DFT results

Formula	Symmetry	Case	Method	Remark	Result
hexagonal InCuZr	P6<sub>3</sub>/mmc, #194	-	r2SCAN+rVV10	-	mean density of states in a window of roughly ±0.2 eV centred on E<sub>F</sub> 0.277 states/eV per atom
tetragonal VTaSi<sub>2</sub>As<sub>2</sub>	P4mm, #99	-	PET-OMat-S (machine-learned potential)	-	Voigt–Reuss–Hill shear modulus 107.1 GPa; isotropic Young's modulus in the Voigt–Reuss–Hill (VRH) scheme 260.2 GPa; elastic stiffness coefficient c<sub>11</sub> 274.5 GPa; elastic stiffness coefficient c<sub>12</sub> 94.74 GPa; elastic stiffness coefficient c<sub>13</sub> 83.97 GPa; elastic stiffness coefficient c<sub>33</sub> 295.8 GPa
MoRh	P-6m2	-	LAK	-	mean density of states in a window of roughly ±0.2 eV centred on E<sub>F</sub> 0.953 states/eV per atom; average electron speed at the Fermi level 4.723 10⁵ m/s
orthorhombic Pb<sub>4</sub>GeTe<sub>5</sub>	Immm, #71	-	DFT (PBEsol)	-	Voigt–Reuss–Hill shear modulus 28.81 GPa; isotropic Young's modulus in the Voigt–Reuss–Hill (VRH) scheme 71.51 GPa; Poisson's ratio ν<sub>H</sub> in the Hill approximation 0.241; longitudinal wave velocity of the polycrystalline aggregate 3.246 km/s; v<sub>t</sub> (polycrystal) 1.896 km/s
BaCaLa2O5	Immm	-	HSE06 hybrid DFT	-	calculated lowest direct bandgap 3.945 eV
In2BBi3	Cm	-	DFT (PBEsol)	-	mean density of states in a window of roughly ±0.2 eV centred on E<sub>F</sub> 0.468 states/eV per atom
Al3InN2PAs	P1	-	r2SCAN meta-GGA	-	highest Γ-point phonon frequency of the simulation cell 636.8 1/cm; energy relative to the composition-weighted average of In<sub>4</sub>N<sub>2</sub>PAs and Al<sub>4</sub>N<sub>2</sub>PAs in their I-4 forms -3.488 meV/atom
tetragonal Al<sub>2</sub>TiSi	I4/mmm, #139	-	SevenNet-l3i5 (machine-learned potential)	-	formation energy -0.45 eV/atom
rhombohedral TaMgN<sub>2</sub>	R-3m, #166	-	SG4	-	calculated band gap 0.00 eV
CdMg4O5	I-4m2	-	r2SCAN meta-GGA	-	atomic volume 12.7 Å3/atom
TaCo2Al2	Fmmm	-	r2SCAN meta-GGA	-	net magnetization 0.64 μ_B/atom
hexagonal AgYGe	P6<sub>3</sub>mc, #186	-	HSE06 hybrid DFT	doubtful: it includes the strain energy of another functional's geometry	formation energy -0.70 eV/atom
Ga3P2As	I-4m2	-3% biaxial strain in the (001) plane	DFT (PBEsol)	-	wavenumber of the lowest-lying optical phonon at the Brillouin zone centre (negative if imaginary) 75.62 1/cm
NbSi5C6	P3m1	-	HSE06 hybrid DFT	-	formation energy -0.14 eV/atom
orthorhombic AgCuFr<sub>2</sub>O<sub>4</sub>	Amm2, #38	-	PBEsol+U	-	B<sub>0</sub> 31 GPa
tetragonal CaSrSF<sub>2</sub>	I4mm, #107	1 + 1 superlattice	AFQMC	-	cohesive energy 5.069 eV/atom
tetragonal SnBeGe<sub>2</sub>P<sub>4</sub>	I-4, #82	-	HSE06 hybrid DFT	-	wavenumber of the lowest-lying optical phonon at the Brillouin zone centre (negative if imaginary) 76.01 1/cm
trigonal Ag<sub>2</sub>AuY<sub>3</sub>	P-3m1, #164	-	PET-OMAD-S (machine-learned potential)	-	formation energy -0.52 eV/atom
cubic ReO<sub>3</sub>	Pm-3m, #221	at 12 GPa	r2SCAN meta-GGA	-	wavenumber of the lowest-lying optical phonon at the Brillouin zone centre (negative if imaginary) 377.1 1/cm
monoclinic SbNO	Cc, #9	-	PET-OMat-S (machine-learned potential)	without LO-TO splitting	highest Γ-point phonon frequency 813 1/cm
orthorhombic MgCa<sub>4</sub>Te<sub>5</sub>	Immm, #71	-	HLE17	-	calculated lowest direct bandgap 2.537 eV
orthorhombic InSc<sub>2</sub>YN<sub>4</sub>	Cmmm, #65	-0.5% biaxial strain in the (001) plane	revTPSS	-	strain-induced change in total energy 0.941 meV/atom; mean in-plane normal stress in the tension-positive convention -2.007 GPa
orthorhombic In<sub>3</sub>VNb<sub>2</sub>Hf<sub>6</sub>	Cmmm, #65	-	optPBE-vdW	-	mean density of states in a window of roughly ±0.4 eV centred on E<sub>F</sub> 0.971 states/eV per atom; spin polarisation of the electronic states near the Fermi level -12.27 %
rhombohedral ordered AlP<sub>0.6</sub>As<sub>0.4</sub>	R3m, #160	-	PET-MAD-S 1.6 (machine-learned potential)	without LO-TO splitting	highest Γ-point phonon frequency 471 1/cm